silicon-I, Al$_\text{Si}$–Au$_\text{Si}$ center, charge -1, spin 1/2, about Cs symmetry, nucleus: Si with 3 Si at 2.32 to 2.36 Å and 1 Au at 2.36 Å, 4.11 Å from the atom with the most spin by HSE06 (remark: rough, as it's sensitive to the k-mesh; the isotropic part lacks core polarization) → ²⁹Si principal hyperfine coupling constant (smallest in magnitude) 23.3 MHz, ²⁹Si principal hyperfine coupling constant (intermediate in magnitude) 24.4 MHz, largest-magnitude principal value of the ²⁹Si hyperfine tensor 28.5 MHz
gas-phase ion-pair formation e⁻ + EtCOOH → CH2C(O)OH⁻ + CH3⁺ + e⁻, parent molecule: propionic acid by PBE0-D3(BJ)//ωB97X-D3(BJ) (remark: not checked against measurements) → thermochemical threshold E$_{th}$(0 K) 11.93 eV
A-type lanthana, Co$_\text{La}$, minimum-energy configuration at every charge state by HSE06 (remark: the supercell may bias an open shell's anisotropy; not checked against measurements) → ΔE^f (q = 0, hydrostatic, ΔV/V$_0$ = -1.5%) -34 meV, ΔE^f (q = 0, hydrostatic, ΔV/V$_0$ = +1.5%) 14 meV, ΔE$_{form}$ (-2% biaxial strain, (001) plane, q = 0) -402 meV, ΔE$_{form}$ (+2% biaxial strain, (001) plane, q = 0) 255 meV, strain-induced shift in formation energy for the lowest-energy defect orientation, uniaxial stress along [100], -1% strain, q = 0 -40 meV, strain-induced shift in formation energy for the lowest-energy defect orientation, uniaxial stress along [100], +1% strain, q = 0 14 meV
NbCl$_5$ on clean Ge(100)-p(2×2) with buckled dimers, non-dissociative adsorption, θ = 0.78 nm⁻² by HSE06-D3//r²SCAN+rVV10 (remark: the same calculation in r2SCAN+rVV10 missed its lab check; partly dissociated, with a bond stretched by over 18%) → energy of adsorption, negative when adsorption is favorable -2.18 eV
chlorine at a Σ = 27 (115)[1$\bar{1}$0] symmetrical tilt boundary in an fcc copper bicrystal, one impurity atom per 1.00 nm² by r²SCAN (remark: only its sign was checked against measurements) → Rice-Wang strengthening energy per solute atom (positive = strengthening, negative = embrittling), solute left at its as-cleaved site -2.87 eV, change in ideal work of separation per area, solute remaining where cleavage leaves it -0.46 J m⁻²
thermally activated (plasma-free) ALD of CoAl on CoAl(110) exposing both Al and Co, half-cycles in the order CoCl$_2$, Al(CH$_3$)$_3$, doses: 10 Pa for 2 s then 100 Pa for 10 s, with 5 s purges by a mean-field microkinetic model on RPBE//rev-vdW-DF2 (worse than guessing on published processes) (remark: this model missed its lab check; growth from the precursor alone may be false; no growth of CoAl, with solid C favoured; that may be false, as this functional puts deposition too far uphill) → net growth per cycle of aluminum at a deposition temperature of 100 °C 0.00 atoms/nm², net growth per cycle of cobalt at a deposition temperature of 100 °C 0.00 atoms/nm², net growth per cycle of aluminum at a deposition temperature of 200 °C 0.00 atoms/nm², net growth per cycle of cobalt at a deposition temperature of 200 °C 0.00 atoms/nm², net growth per cycle of aluminum at a deposition temperature of 300 °C 0.00 atoms/nm², net growth per cycle of cobalt at a deposition temperature of 300 °C 0.00 atoms/nm²
a-Si$_3$N$_4$ with 4.3 NH$_2$/nm² and 4.3 NH/nm², Ru atom (in C9H10O2Ru; bonded to 8 C) of reacted RuCpEt(CO)2 (inserted into a surface Si-N bond), 0.86 nm⁻² coverage by r²SCAN ΔSCF on r²SCAN+rVV10 geometries (remark: its lab check passed, but had no case like this; one small patch, and a learned potential made the glass; the surface is metastable, as it has a lower form; its calibration, in a metal, may not carry over; other products may be lower; less sure for a transition metal in a compound) → Ru 3d5/2 XPS binding energy referred to the vacuum level of the surface before adsorption and calibrated to a single measured peak 284.54 eV
Cu$_2$O(100) slab with 5.6 bridge-bonded OH per nm² (native Cu oxide model), reaction O-[C4H12NSi]* + Hf(NMe2)4 → O-Hf(NMe2)3* + [C4H12NSi]NMe2 (Hf(NMe2)4 = tetrakis(dimethylamido)hafnium) at a full inhibitor layer of bis(dimethylamino)dimethylsilane (bound by SiMe2(NMe2)2 + H* → SiC4H12N* + C2H7N; 1.4 per nm²), less one molecule per cell,, in-plane cell area 1.43 nm² by r²SCAN+rVV10 (remark: not checked against measurements) → ΔE‡ relative to the separated reactants 0.24 eV, E$_a$ from the adsorbed state 1.80 eV, ΔE$_r$ for forming the adsorbed products from the non-interacting reactants -0.26 eV, ΔE$_{rxn}$ (separated reactants → separated products) -0.53 eV
(011)-oriented Rh$_2$Si surface in Pnma, outer planes as cut: Si2/Rh2/Rh2/Rh2 at depths of 0.0/0.1/1.1/1.4 Å, axes: 5.5 × 3.9 × 7.4 Å by rev-vdW-DF2 (remark: not checked against measurements) → E$_{vac}$ − E$_F$ 4.92 eV
Co-substituted polar orthorhombic Hf$_{0.5}$Zr$_{0.5}$O$_2$ with Co on 3.12% of cation sites and 1.56% of the O sites vacant to compensate it, cell relaxed to zero stress, single Zr$_{16}$Hf$_{15}$CoO$_{63}$ SQS, all units switched together via the tetragonal structure by GGA-PBEsol (remark: the same calculation in r2SCAN+rVV10 missed its lab check; real films switch at far lower fields) → intrinsic coercive field from max. dE/dP along the path, forward switching 11.3 MV/cm, E$_c$,int from the path's maximum slope, backward direction 9.9 MV/cm
low-density SiO$_2$ glass, one CH4 molecule, static, min.-energy site, 1 cell, d(center–nearest atom) = 3.25 Å in pristine glass, min. contact d(H···O) = 2.67 Å by r²SCAN+rVV10 (remark: the glass is a bond-switching model) → highest harmonic frequency of the guest (host atoms fixed) 3140 cm-1, 2nd highest harmonic frequency of the guest (host atoms fixed) 3130 cm-1, 3rd largest harmonic wavenumber of the guest species with the host immobilized 3110 cm-1, 4th highest harmonic vibrational wavenumber of the guest in the rigid glass 3010 cm-1, 5th highest harmonic vibrational wavenumber of the guest in the rigid glass 1550 cm-1, 6th highest harmonic vibrational wavenumber of the guest in the rigid glass 1540 cm-1
bare W(110), reaction HfCp(NMe2)3 → C11H22HfN3* + H* (by C-H scission; HfCp(NMe2)3 = (cyclopentadienyl)tris(dimethylamido)hafnium) at a full inhibitor layer of butanethiol (bound by BuSH → C4H9* + S* + ½ H2; 2.7 per nm²), 1.48 nm² cell, gas at 10 Pa by transition-state theory on rev-vdW-DF2//r²SCAN+rVV10 (remark: not checked against measurements; an unconfirmed saddle; the inhibitors move aside, over an unknown barrier; with estimated vibrations) → Arrhenius E$_a$ of the reaction from the adsorbed state at 250 °C 1.38 eV, lg(k/s⁻¹) for the reaction starting from the adsorbed state, 250 °C -5.1, log10 of the reverse rate constant in s⁻¹ at 250 °C 3.6, log10 of the reactive sticking probability at 250 °C -17.5